* Li2BaO2 in P-3m1: DFT-HSE06 calculated direct band gap 4.776 eV
* RbAgSe in P4/nmm: AM05 (remark: doubtful) direction-averaged hole mass mh (harmonic mean) 0.742 m_0
* FeRh₄ in I4/m: DFT-r2SCAN (remark: not the ground state) mean atomic volume 14 Å³/atom
* MnAg₂ in P4/nmm, at the lattice parameters of TiAg₂: DFT-r2SCAN net magnetic moment μ 1.3 μ_B/atom
* Ag₃Al₅ in P6̄m2: DFT-PBEsol elastic stiffness coefficient c44 25.04 GPa, ν_VRH 0.328, speed of sound (longitudinal, polycrystalline) 5.010 km/s, polycrystalline transverse sound velocity 2.536 km/s, elastic Debye temperature θD 333.8 K
* Ba₂PbS₃ in P3̄m1: HISS calculated direct band gap 3.082 eV
* Ti₃WSSe₇ in Pm: DFT (LDA) (remark: doubtful: it includes the strain energy of another functional's geometry) ΔHf -0.9 eV atom⁻¹
* CeSnO4 in P4/mmm, -4.5% biaxial strain in the (001) plane, other dimensions held: DFT-PBEsol frequency of the lowest Γ-point optical mode (negative values denote imaginary frequencies) -262.3 cm⁻¹